Calculated properties

Calculations on a P-3m1 hexagonal La2O3 (10-10) film, free-standing, 4 cation layers (Miller indices referred to a 3.9 × 3.9 × 6.1 Å cell, 2×1 surface cell, 2 H2O adsorbed per 48 Å² cell on each surface) with LDA on r²SCAN+rVV10 geometries (remark: not checked against measurements) yield a film energy relative to the bulk hexagonal (P-3m1) phase and free H2O molecules at 0 K of 1.4 meV per cation.